Calculated properties

formula	space group	method	result
CoLaAsO6	C2	r²SCAN+U	effective density of valence states at 300 K 5.8e+19 per cm³; distance to the next valence band of its spin 0.30 eV; distance to the valence top of the other spin 0.16 eV
V3Mg2O8	P6_3mc	r²SCAN+U	effective density of valence states at 300 K 1.4e+21 per cm³; distance to the next valence band of its spin 0.00 eV; distance to the valence top of the other spin 1.66 eV
C4H4N2NiO10V4	Cmcm	r²SCAN+rVV10	effective density of valence states at 300 K 4.7e+20 per cm³; distance to the next valence band of its spin 0.00 eV; distance to the valence top of the other spin 1.76 eV
LiCrV(P2O7)2	P1	r²SCAN+U	effective density of valence states at 300 K 4.4e+20 per cm³; distance to the next valence band of its spin 0.05 eV; distance to the valence top of the other spin 0.82 eV
MoK3F8	C2/c	r²SCAN+U	effective density of valence states at 300 K 1.3e+21 per cm³; distance to the next valence band of its spin 0.00 eV; distance to the valence top of the other spin 1.57 eV
VBi4Te7	P-3m1	r²SCAN+rVV10	effective density of valence states at 300 K 1.4e+20 per cm³; distance to the next valence band of its spin 0.08 eV; distance to the valence top of the other spin 0.35 eV
Rb3EuP2O8	P-3m1	r2SCAN	effective density of valence states at 300 K 4.2e+20 per cm³; distance to the next valence band of its spin 0.00 eV; distance to the valence top of the other spin 0.20 eV
C20H16N4O16Yb2	P-1	r²SCAN+rVV10	effective density of valence states at 300 K 3.8e+20 per cm³; distance to the next valence band of its spin 0.15 eV